DFT results

* I-42d CuAlSe2(110) on P-4m2 AlInP2(112) [zincblende (110)], fit 2: HSE06 (remark: not checked against measurements) VBM of CuAlSe2 relative to AlInP2 0.02 eV, CBM of CuAlSe2 relative to AlInP2 0.14 eV
* Ag–Os bimetal interface: r2SCAN specific interface energy σ_int 1.757 J m-2, ideal work of separation 2.369 J m-2
* tellurium substituted for arsenic or phosphorus at the interface between In0.5Ga0.5As and the InP(001) substrate, 1.43×10¹⁴ atoms/cm²: r2SCAN dopant energy on the P sublattice deep inside InP, relative to the primary interface site 0.11 eV, energy at the P site in the sixth atomic layer of InP relative to the main interface site 0.10 eV, energy on the P site in the fourth atomic layer of InP relative to the main interface site 0.07 eV, relative energy (P site in the 2nd atomic layer of InP vs. main interface site) 0.03 eV, E(As site, 1st atomic layer of In0.5Ga0.5As) − E(main interface site) 0.00 eV, dopant energy on the As sublattice deep inside In0.5Ga0.5As, relative to the primary interface site -0.09 eV
* monolayer MoSe2 on ZrSiTe: r2SCAN+rVV10 with HSE06 band edges (remark: this method failed a lab check: a barrier's change between two contacts, against spectra) n-type Schottky barrier 1.135 eV, p-type Schottky barrier 0.67 eV